Computed values

Q: What does HSE06 hybrid DFT give for monoclinic AlZn2AgLa4 in C2/m (remark: doubtful: it includes the strain energy of another functional's geometry)?
A: The formation energy is -0.34 eV/atom.

Task: estimate the PET-MAD-S 1.6+D3(BJ) (machine-learned potential) result for a sheet of HfSn3S5Se3 in Pm (1 layer).
Answer: formation energy -0.74 eV/atom

Task: estimate the DFT (PBEsol) result for Sn3Ge4Se2Te5 in Cm.
Answer: formation energy -0.21 eV/atom

Task: estimate the PET-OMat-S (machine-learned potential) result for orthorhombic Ni3CuIr4 in Fmm2.
Answer: formation energy 0.04 eV/atom

Task: estimate the PET-MAD-S 1.6 (machine-learned potential) result for monoclinic Zn2Mg3SSe4 in C2.
Answer: formation energy -1.25 eV/atom

Task: estimate the BEEF-vdW result for monoclinic Sn4AgAuNiCo in Cm.
Answer: formation energy -0.06 eV/atom

Q: What does DFT-LDA give for monoclinic BiSb2As5Te6 in Pm (remark: doubtful: it relaxed to a cell whose proportions differ from the given one's by over 8%)?
A: The formation energy is -0.03 eV/atom.

Q: What does r²SCAN+rVV10 give for orthorhombic Ni3FeB2 in Fmm2 (remark: doubtful: it includes the strain energy of another functional's geometry)?
A: The formation energy is -0.24 eV/atom.

Task: estimate the SG4 result for monoclinic Sn2CuAu7Ag in Cm (remark: doubtful: it includes the strain energy of another functional's geometry).
Answer: formation energy -0.06 eV/atom

Task: estimate the MS1 result for monoclinic Ta2ScLaO8 in P2.
Answer: formation energy -3.29 eV/atom

Q: What does AM05 give for BaTiO3 in C2221 (remark: doubtful: it includes the strain energy of another functional's geometry)?
A: The formation energy is -3.09 eV/atom.
As measured, BaTiO3 (P4mm) has a formation enthalpy of -394.8 kcal/mol, or -3.424 eV/atom.

Q: What does PET-MAD-S 1.6 (machine-learned potential) give for orthorhombic Al8WMo5 in Amm2?
A: The formation energy is -0.19 eV/atom.

Task: estimate the HSE06 hybrid DFT result for orthorhombic MoW6 in Fmmm.
Answer: formation energy 0.00 eV/atom

Q: What does DFT (PBEsol) give for rhombohedral PtCuF6 in R-3?
A: The formation energy is -1.39 eV/atom.

Q: What does r2SCAN meta-GGA give for orthorhombic SnNbTi2 in Cmcm?
A: The formation energy is -0.36 eV/atom.

Q: What does DFT (PBEsol) give for tetragonal ScAsS in P4/nmm?
A: The formation energy is -1.43 eV/atom.